Computed values

Calculations on YPd2Si2 (space group I4/mmm) (on the lattice of YNi2Si2) with DFT (PBEsol) yield a DOS within ~0.2 eV of EF of 0.433 states/eV per atom.